Simulation summary

| compound | case | functional | remark | result |
|---|---|---|---|---|
| interstitial oxygen in an amorphous HfO2 stack between TiN(001) electrodes | electrode side of interface 1, 3.2 Å from the interface, 8.6×10¹³ /cm² | LAK | one site in one model; not checked against measurements | defect formation energy, EF set by the metal electrode, μ from the total energy of the O2 molecule 1.90 eV |
| interstitial B in a TiN(001)/m-ZrO2(010)/TiN(001) stack with an excess of 5.5 O per nm² | separation of 1.2 Å from the electrode's top atomic plane facing interface 1, areal concentration 9.2×10¹³ cm⁻² | HSE06 | one site in one model; includes a wider rearrangement of the stack; not checked against measurements | formation energy at the electrode's Fermi level (against α-rhombohedral B) -1.61 eV |
| substitutional Si on the Hf site in the W(110)/m-HfO2(010)/W(110) metal–insulator–metal stack | 2.8 Å from the electrode's outer plane at interface 1, at a site bonded to 5 O, 9.4×10¹³ per cm² | LAK | one site in one model; includes another atom's leaving its site; far spins add noise; not checked against measurements | energy of formation with respect to silicon and hexagonal close-packed hafnium, evaluated at the electrode Fermi level 2.58 eV |
| H_i in an amorphous-Al2O3 stack bounded by Mo(110) electrodes, with 6.2 more O atoms per nm² | 5.0 Å off the electrode's outermost plane at interface 1, located in a-Al2O3, 8.9×10¹³ per cm² | HSE06 | one site in one model; only one void was searched; not checked against measurements | defect formation energy, EF set by the metal electrode, μ from the total energy of the H2 molecule 0.36 eV |